formula & symmetry & method & remark & mixing energy relative to CsSrCl3 and RbSrCl3 in the Cmcm structure [meV per atom] \\
\hline
CsRbSr2Cl6 & Amm2 & PBEsol & doubtful: it includes the strain energy of another functional's geometry & 0.723 \\